Simulation summary

compound; symmetry; case; method; result
AlWO₄; C2/m, No. 12; Mo atom occupying an Al lattice site, 1 in 8; PBEsol+DMFT; "largest long-lived d-shell local moment in the paramagnetic state 2.642 Bohr magnetons; instantaneous d-shell moment (maximum over sites) 2.860 Bohr magnetons"
Al₆Fe₅; Immm, No. 71; (001) surface plane, 11.8 Å film; PBEsol+DMFT; "largest long-lived d-shell local moment in the paramagnetic state 1.836 Bohr magnetons; instantaneous d-shell moment (maximum over sites) 2.255 Bohr magnetons"
BiCoY₆Sb; P-6, No. 174; -; PBEsol+DMFT; "largest long-lived d-shell local moment in the paramagnetic state 0.238 Bohr magnetons; instantaneous d-shell moment (maximum over sites) 1.491 Bohr magnetons; mass enhancement m*/m 1.068"
Pt₄Co₃Fe₂; C2/m, No. 12; Mn atom occupying a Fe lattice site, 25% Mn; PBEsol+DMFT; "largest long-lived d-shell local moment in the paramagnetic state 3.570 Bohr magnetons; instantaneous d-shell moment (maximum over sites) 3.740 Bohr magnetons"